DFT results

MACE-MPA-0 (machine-learned potential) predicts that YLuO<sub>3</sub> in P-3m1 has a C<sub>44</sub> of 87.33 GPa, a ν (Hill average) of 0.347, a polycrystalline longitudinal sound velocity of 5.404 km s⁻¹, a transverse acoustic velocity v<sub>T</sub> in polycrystalline form of 2.614 km s⁻¹ and a θ<sub>D</sub> from the mean sound velocity of 369.5 K.